With CHGNet 0.3.0 (machine-learned potential), we obtain for iridium monosilicide (space group P213) (ε_[001] = -0.5%, uniaxial) a lowest Γ-point phonon frequency excluding acoustic modes (imaginary reported as negative) of 58.47 1/cm.
Calculations on TaNbV2O10 (space group Pm) (at p = 5 GPa) with revPBE yield a mh* (harmonic average over directions) of 2.586 m₀.
With HSEsol, we obtain for In3AsSb2 (space group Cm) (P1 order with 50% unlike pairs) (remark: doubtful: it includes the strain energy of another functional's geometry) an energy per atom referenced to the Imm2 atomic arrangement of 2.407 meV atom⁻¹.
With rVV10, we obtain for CdCl2-type cobaltous chloride (space group R-3m) ([11-20] axis strained by +1.6%, remaining dimensions unchanged) a highest spin moment of any atom of 2.508 μB, a strain energy of 1.149 meV atom⁻¹ and a uniaxial stress (+ tensile, − compressive) of 1.089 GPa. Experimentally, unstrained CoCl2 (rhombohedral, R-3m) has an ordered moment of 3 μB (for Co, neutron diffraction).